DFT results

According to HSE06 on r2SCAN geometries, a Zn atom (bonded to 5 O; 3.90 Å from the defect) at interstitial H (charge -1; as H on metal; nearest metals In at 1.8 Å, Zn at 2.0 Å, Ga at 2.9 Å, Ga at 3.0 Å and Ga at 3.2 Å) in InGaZnO$_4$ (amorphous) (remark: such values missed their lab check; a learned potential made the glass; usually not the lowest form at this charge; includes a lasting rearrangement of the glass) has a quadrupole coupling C_Q of ⁶⁷Zn of -10.6 MHz. According to LAK on r2SCAN geometries, a Zn atom (neighbours O at 1.98, 1.98 and 2.02 Å; H at 1.61 Å; nearest metal Zn at 2.94 Å; 1.61 Å from the defect) at an O vacancy holding one H (charge -1; as H on metal; the missing O was bonded to 1 In, 1 Ga and 2 Zn; nearest metals Zn at 2.1 Å, In at 2.3 Å, Zn at 2.3 Å, Ga at 2.5 Å and Ga at 3.4 Å) in amorphous oxide with a metal composition of In:Ga:Zn = 1:1:2 (remark: such values missed their lab check; a learned potential made the glass; metals trap two of the electrons, and in HSE06 such forms are almost never as stable as charge +1; includes a lasting rearrangement of the glass) has a quadrupole coupling C_Q of ⁶⁷Zn of -17.5 MHz and a field-gradient asymmetry η of 0.22.